Computed values

When V5Se2S2 (C2/m) is calculated with HISS (remark: doubtful: it includes the strain energy of another functional's geometry), the alloy formation enthalpy from the I4/m parent compounds V5Se4 and V5S4 is -3.766 meV per atom.